rubidium nickel oxide (Rb₈Ni₃O₈) in C2/m by r2SCAN+U => net spin moment 0.00 μB/atom
NaSrI₂Br in P2₁/m by r2SCAN+rVV10 => electron band mass 0.60 m_0
C10H8CuN2O6V2 in P-1 by r2SCAN+rVV10 => electron band mass 28.00 m_0
dysprosium platinum silicide (DyPt₂Si₂) in I4/mmm by r²SCAN => absorptive part of the interband relative permittivity at 3 eV 11, absorptive part of the interband relative permittivity at 5 eV 8.0
zinc aluminum chromium oxide (Zn₂Al₃CrO₈) in R3̄m by GW (G0W0 from r2SCAN) => calculated bandgap energy 5.09 eV
Tl₅At₂F₃ in C2/m by r2SCAN+rVV10 => effective hole mass along a direction tilted 7° from the normal to the b–c plane 0.27 m_0, hole effective mass along the b axis 0.61 m_0, hole effective mass at 7° from the c axis 1.6 m_0
FeInO3 in R-3 by r2SCAN+U => effective mass of holes in the a–b plane 3.1 m_0
Ca-Hf-Zn compound CaHfZn₂ in P4/mmm by r²SCAN => Vzz(Ca) -2.42 ×10²¹ V/m², calcium electric field gradient (EFG) asymmetry parameter 0.00, magnitude of the Ca quadrupole coupling constant 2.39 MHz, highest-frequency Ca NQR line 0.512 MHz, Vzz(Hf) 21.8 ×10²¹ V/m², hafnium electric field gradient (EFG) asymmetry parameter 0.00
Mn-Pd-Au compound MnPd₂Au₃ in Fddd by r²SCAN => average volume per atom 16.2 Å³ per atom
iron palladium telluride (FePd₅Te) in P4/mmm by r²SCAN => average atomic basin volume of iron from Bader analysis 11.0 Å³, average atomic basin volume of palladium from Bader analysis 16.8 Å³, average atomic basin volume of tellurium from Bader analysis 21.4 Å³
Ba2LaO3 in Immm by r²SCAN => single-crystal elastic constant C11 162 GPa, single-crystal elastic constant C12 53.5 GPa, single-crystal elastic constant C13 61.2 GPa, single-crystal elastic constant C22 151 GPa, single-crystal elastic constant C23 56.7 GPa, single-crystal elastic constant C33 141 GPa
MoPt2GeSi2 in Pmc21 by r²SCAN => avg. Im ε_inter for λ from 800 to 2500 nm 12